Computed values

When La₂Ni₂O₅ (lanthanum nickel oxide) (P4₂/m) is calculated with MACE-MPA-0 (machine-learned potential), the V/N is 13.9 A^3/atom. When In₅GeSe₃S (Cm) is calculated with DFT (r2SCAN), the V/N is 24.0 A^3/atom.